DFT results

Within r2SCAN+rVV10 on r2SCAN geometries, cleavage through a sheet of interstitial H in the (10-10) plane of GaN (#186) (wurtzite-type, 2 H per planar primitive cell (12.09 at./nm²), electrically neutral cell, fracture through the 1.84 Å gap between atomic planes, Ga and N in the outermost layer of each face) (remark: not checked against measurements; the guests shear the closed cell, which makes the changes in the works too low; the guests' form in the crystal is probably only metastable) is found to have a relaxed W_sep (total for the two surfaces) of 0.057 J m-2.
Cleavage through a sheet of Te on Ir sites in the (111) plane of Ir (#225) (Te coverage 3.91 atoms nm⁻² or 1 per 4 primitive 1×1 cells, no net cell charge, cleavage through a 2.22 Å interlayer gap) was studied in PBEsol on rescaled r2SCAN geometries (remark: not checked against measurements), where its relaxed W_sep (total for the two surfaces) equals 3.41 J m-2.
Within PBEsol on rescaled r2SCAN geometries, cleavage on the (10-10) plane of ZrB2 (P6/mmm) (AlB2-type structure, with a stepped cut in a cell of 3.17 × 7.10 Å) (remark: not checked against measurements; may be of another magnetic state) is found to have a relaxed W_sep (two-surface total, lowest-energy r2SCAN geometry found) of 7.89 J m-2.
Within DFT (r2SCAN), cleavage on the (211) plane of LiF (Fm-3m) (with a stepped cut in a cell of 5.64 × 6.91 Å) (remark: not checked against measurements; the clean faces are a reconstruction, which may need heat to form) is found to have a relaxed W_sep (two-surface total, lowest-energy r2SCAN geometry found) of 1.711 J m-2.
Cleavage through a sheet of interstitial H in the (0001) plane of Ru (#194) (H coverage 5.26 atoms nm⁻² or 1 per 3 primitive 1×1 cells, no net cell charge, cleavage through a 2.13 Å interlayer gap) was studied in r2SCAN+rVV10 on r2SCAN geometries (remark: not checked against measurements), where its relaxed W_sep (total for the two surfaces) equals 5.65 J m-2.
Cleavage on the (0001) plane of Si (P63/mmc) (hexagonal-diamond structure, cut between atomic planes 2.37 Å apart) was studied in HSE06 on r2SCAN geometries (remark: not checked against measurements; may depend on the slab's thickness), where its ideal work of separation to form two surfaces relaxed with (1×1) periodicity equals 3.28 J m-2.
Within PBEsol on rescaled r2SCAN geometries, cleavage through a sheet of W on Mo sites in the (100) plane of Mo (#229) (W coverage 2.52 atoms nm⁻² or 1 per 4 primitive 1×1 cells, no net cell charge, cleavage through a 1.58 Å interlayer gap) (remark: not checked against measurements; may be of another magnetic state) is found to have a relaxed W_sep (total for the two surfaces) of 7.25 J m-2.
Within r2SCAN+rVV10 on r2SCAN geometries, cleavage on the (001) plane of Al2Cu (#140) (C16 structure, cut between atomic planes 1.20 Å apart, with Cu outermost on one side and Al on the other) (remark: not checked against measurements) is found to have an ideal work of separation to form two surfaces relaxed with (1×1) periodicity of 3.25 J m-2, an ideal work of separation W_sep to create two unrelaxed surfaces of 3.57 J m-2 and an ideal cleavage strength (rigid separation, estimated at the opening where the r2SCAN stress peaks) of 19.7 GPa.
Within DFT (r2SCAN), cleavage on the (10-10) plane of SnAu (#194) (NiAs-type structure, cut between atomic planes 1.26 Å apart, with Sn outermost on both sides, reconstructed in a cell of 4.36 × 11.21 Å) (remark: not checked against measurements) is found to have a relaxed W_sep (two-surface total, lowest-energy r2SCAN geometry found) of 1.218 J m-2.